DFT results

- Al3AsSb2 in Imm2: GW (G0W0 from PBEsol) calculated energy band gap 1.6 eV